compound & symmetry & theory & conduction-band effective mass [m_e] \\
\hline
GaLuO3 & C2/m & PBE+D3(BJ) & 0.35 \\
1T-HfS2 & P-3m1 & r2SCAN meta-GGA & 0.61 \\